harmonic transition-state theory on RPBE//rev-vdW-DF2 run on the reaction CCHCH(C)O* → CCHCHO* + C* on Ir(111) finished: log10 of the forward rate constant in s⁻¹ (200 °C) = 7.6, log10 of the forward rate constant in s⁻¹ (300 °C) = 8.6, log10 of the forward rate constant in s⁻¹ (400 °C) = 9.3, log10 of the backward rate constant in s⁻¹ (300 °C, per site at unit coverages) = 0.4
harmonic transition-state theory on rev-vdW-DF2 run on the reaction Rh(C2H4)2(Cp)* → Rh(C2H4)(Cp)* + C2H4* on Rh(111) (remark: this method missed its lab check on barriers; a lower path, on which other bonds change too, may exist) finished: log10 of the forward rate constant in s⁻¹ (200 °C) = -2.8, log10 of the forward rate constant in s⁻¹ (300 °C) = 0.0, log10 of the forward rate constant in s⁻¹ (400 °C) = 2.0, log10 of the backward rate constant in s⁻¹ (300 °C, per site at unit coverages) = -14.6, log10 of the reaction probability per collision from the gas (300 °C) = -5.2
harmonic transition-state theory on r²SCAN+rVV10//rev-vdW-DF2 run on MoOF₄* + AlH₃* → AlH₃F* + MoOF₃* on Mo(110) (remark: the same calculation in rev-vdW-DF2 missed its lab check on barriers; a reactant or product has no intact minimum; further bonds break past the saddle) finished: log10 of the forward rate constant in s⁻¹ (200 °C, per site at unit coverages) = 8.8, log10 of the forward rate constant in s⁻¹ (300 °C, per site at unit coverages) = 9.5, log10 of the forward rate constant in s⁻¹ (400 °C, per site at unit coverages) = 9.9
harmonic transition-state theory on optB88-vdW//rev-vdW-DF2 run on the reaction N(CH3)3* + O* → CH3N(CH2)CH3* + OH* on Ru(0001) (remark: the same calculation in rev-vdW-DF2 missed its lab check on barriers) finished: log10 of the forward rate constant in s⁻¹ (200 °C, per site at unit coverages) = -3.5, log10 of the forward rate constant in s⁻¹ (300 °C, per site at unit coverages) = -0.7, log10 of the forward rate constant in s⁻¹ (400 °C, per site at unit coverages) = 1.3, log10 of the backward rate constant in s⁻¹ (300 °C, per site at unit coverages) = 2.8